Calculated properties

Within r2SCAN+U+rVV10, Br$_4$CrK$_2$ (P4/mmm, no. 123) is found to have an average partial charge on potassium by Bader partitioning of 0.85 e, an average partial charge on chromium by Bader partitioning of 1.18 e and an average partial charge on bromine by Bader partitioning of -0.72 e.
Eu$_4$O$_{12}$Pa$_3$ (P1, no. 1) was studied in DFT-r2SCAN, where its atomic volume equals 15.5 Å3/atom.
Within DFT-r2SCAN, Mg$_2$S$_8$Ti$_3$V (Cm, no. 8) is found to have a d ln M/d ln V of 0.17 and a bulk modulus −V(∂P/∂V) of 81.6 GPa.
Within DFT-r2SCAN, Nb6PtGe (Pm-3) is found to have a number of electrons in occupied 4p states per Ge atom of 2.9 and an occupied Ge 4p band center relative to the Fermi level of -3.69 eV.